compound & space group & theory & remark & average electron effective mass [m0] \\
\hline
In$_{2}$AlGaSe$_{3}$Te & Pm & rev-vdW-DF2 & - & 0.10 \\
SnZn$_{2}$Y$_{4}$SiN$_{8}$ & Cm, No. 8 & r2SCAN meta-GGA & - & 0.27 \\
ZrBr$_{2}$I$_{2}$ & C2/c, No. 15 & rev-vdW-DF2 & doubtful & 2.23 \\
CuSc$_{3}$O$_{6}$ & P$\bar{1}$, No. 2 & DFT (PBEsol) & - & 1.48 \\
GePbRb2Se4Sn & No. 8 & DFT (PBEsol) & doubtful & 0.44 \\
V$_{2}$NiF$_{12}$ & P$\bar{1}$, No. 2 & r2SCAN meta-GGA & doubtful & 6.74 \\
BaAgBiS3 & P21/m & r2SCAN+D3(BJ)-ATM & - & 0.40 \\
Y$_{3}$Ca$_{3}$AsP$_{2}$S$_{3}$ & Cm, No. 8 & r2SCAN+rVV10 & doubtful & 0.31 \\